Simulation summary

Compound, Space group, System, Functional, Frequency below which heat is carried in 100 nm grains (50%) [cm-1], Frequency below which heat is carried in 100 nm grains (90%) [cm-1]
manganese phosphorus triselenide (MnPSe3), "R-3, No. 148", for T = 600 K, r2SCAN+rVV10, 44, 89
AlMnBaF7, "C2/c, No. 15", for T = 300 K, r2SCAN+U, 43, 371
HfCr2S4, "C2/m, No. 12", for T = 600 K, r²SCAN, 59, 148
beta-magnesium sulfate, -, for T = 600 K, r²SCAN, 80, 240
MoAl2Sr3O9, "P-3m1, No. 164", for T = 600 K, r²SCAN, 130, 390
AlPSe3S, "P1, No. 1", for T = 600 K, r2SCAN+rVV10, 48, 136
cupric oxide (CuO), "P42/mmc, No. 131", for T = 300 K, r²SCAN, 108, 234
PtMgO3, "R3c, No. 161", for T = 300 K, r²SCAN, 113, 265